DFT results

At the r²SCAN+rVV10 level, Bi2WO4(TeO3)2 (space group C2/c) (at 300 K) shows an a-axis κ_ph within one 100 nm crystallite of 1.4 W m⁻¹ K⁻¹, an intragrain lattice thermal conductivity along b for a grain size of 100 nm of 1.8 W m⁻¹ K⁻¹ and a lattice thermal conductivity along the c axis within a single 100 nm grain of 1.8 W m⁻¹ K⁻¹.

At the r²SCAN level, Ca2Pb (space group Pnma) (at 300 K) shows an a-axis κ_ph within one 100 nm crystallite of 0.84 W m⁻¹ K⁻¹, an intragrain lattice thermal conductivity along b for a grain size of 100 nm of 1.1 W m⁻¹ K⁻¹ and a lattice thermal conductivity along the c axis within a single 100 nm grain of 0.84 W m⁻¹ K⁻¹.

At the r²SCAN+rVV10 level, tetragonal Al2Te5 (space group I4/m, tetragonal) (at 300 K) shows an a-axis κ_ph within one 100 nm crystallite of 1.6 W m⁻¹ K⁻¹, an intragrain lattice thermal conductivity along b for a grain size of 100 nm of 1.6 W m⁻¹ K⁻¹ and a lattice thermal conductivity along the c axis within a single 100 nm grain of 2.5 W m⁻¹ K⁻¹.

At the r²SCAN level, GaAlS3 (space group Cc) (at 600 K) shows an a-axis κ_ph within one 100 nm crystallite of 2.4 W m⁻¹ K⁻¹, an intragrain lattice thermal conductivity along b for a grain size of 100 nm of 1.9 W m⁻¹ K⁻¹ and a lattice thermal conductivity along the c axis within a single 100 nm grain of 3.1 W m⁻¹ K⁻¹.

At the r²SCAN level, La2ZnTi2O8 (space group P-4m2) (at 300 K) shows an a-axis κ_ph within one 100 nm crystallite of 5.4 W m⁻¹ K⁻¹, an intragrain lattice thermal conductivity along b for a grain size of 100 nm of 5.4 W m⁻¹ K⁻¹ and a lattice thermal conductivity along the c axis within a single 100 nm grain of 2.1 W m⁻¹ K⁻¹.

At the r²SCAN level, hexagonal Pr3UO6Cl3 (space group P6_3/m, hexagonal) (at 600 K) shows an a-axis κ_ph within one 100 nm crystallite of 0.76 W m⁻¹ K⁻¹, an intragrain lattice thermal conductivity along b for a grain size of 100 nm of 0.76 W m⁻¹ K⁻¹ and a lattice thermal conductivity along the c axis within a single 100 nm grain of 1.5 W m⁻¹ K⁻¹.

According to r²SCAN+U, monoclinic Sr2CoRuO6 (space group C2/m, monoclinic) (at 300 K) has an a-axis κ_ph within one 100 nm crystallite of 3.1 W m⁻¹ K⁻¹, an intragrain lattice thermal conductivity along b for a grain size of 100 nm of 3.6 W m⁻¹ K⁻¹ and a lattice thermal conductivity along the c axis within a single 100 nm grain of 3.7 W m⁻¹ K⁻¹.

According to r²SCAN, triclinic Ba3WO6 (tribarium tungstate) (space group P-1, triclinic) (at 300 K) has an a-axis κ_ph within one 100 nm crystallite of 1.2 W m⁻¹ K⁻¹, an intragrain lattice thermal conductivity along b for a grain size of 100 nm of 0.78 W m⁻¹ K⁻¹ and a lattice thermal conductivity along the c axis within a single 100 nm grain of 1.1 W m⁻¹ K⁻¹.

At the r²SCAN+rVV10 level, orthorhombic RbMgAuSe2 (space group Cmme, orthorhombic) (at 300 K) shows an a-axis κ_ph within one 100 nm crystallite of 0.93 W m⁻¹ K⁻¹, an intragrain lattice thermal conductivity along b for a grain size of 100 nm of 0.35 W m⁻¹ K⁻¹ and a lattice thermal conductivity along the c axis within a single 100 nm grain of 0.49 W m⁻¹ K⁻¹.

At the r²SCAN level, trigonal Rb2PtC2 (space group P-3m1, trigonal) (at 600 K) shows an a-axis κ_ph within one 100 nm crystallite of 0.58 W m⁻¹ K⁻¹, an intragrain lattice thermal conductivity along b for a grain size of 100 nm of 0.58 W m⁻¹ K⁻¹ and a lattice thermal conductivity along the c axis within a single 100 nm grain of 6.8 W m⁻¹ K⁻¹.

At the r²SCAN+rVV10 level, orthorhombic Ba3AlAs3 (space group Cmce, orthorhombic) (at 300 K) shows an a-axis κ_ph within one 100 nm crystallite of 0.79 W m⁻¹ K⁻¹, an intragrain lattice thermal conductivity along b for a grain size of 100 nm of 0.81 W m⁻¹ K⁻¹ and a lattice thermal conductivity along the c axis within a single 100 nm grain of 0.82 W m⁻¹ K⁻¹.

According to r²SCAN, monoclinic ThTi2O6 (thorium titanate) (space group C2/c, monoclinic) (at 300 K) has an a-axis κ_ph within one 100 nm crystallite of 2.6 W m⁻¹ K⁻¹, an intragrain lattice thermal conductivity along b for a grain size of 100 nm of 3.0 W m⁻¹ K⁻¹ and a lattice thermal conductivity along the c axis within a single 100 nm grain of 4.0 W m⁻¹ K⁻¹.